{"compound": "AgPd(BF4)F2", "space_group": "P1", "method": "r2SCAN meta-GGA", "maximum polar LO phonon wavenumber [cm⁻¹]": 1174}
{"compound": "Cs2Se3", "space_group": "Cmc2_1", "method": "r²SCAN and r²SCAN+rVV10", "maximum polar LO phonon wavenumber [cm⁻¹]": 253}